DFT results

Within rev-vdW-DF2, the reaction MoI* → Mo* + I* on Mo(110) precovered with 14.3 Si per nm² (1.12 nm² cell) (remark: the surface itself rearranges; the layer rearranges into a higher form than its reference, and a lower one may exist) is found to have a Mo-I distance in the transition state (breaking bond) of 3.65 Å, a magnitude of the transition state's imaginary frequency (rigid slab) of 20 cm-1, a net Bader charge on the adsorbate in the transition state of -0.15 e and a zero-point correction to the forward barrier of -0.01 eV.